Simulation summary

PBEsol run on Co2Ni2PdAs (Cmcm), (010) surface finished: surface energy = 1.02 J/m²
r2SCAN run on V3CrGa2N2 (P3m1, No. 156) finished: density = 6.62 g/cm³, energy above competing phases = 47 meV/atom, cohesive energy = 4.85 eV/atom, states at Fermi level = 0.52 per eV per atom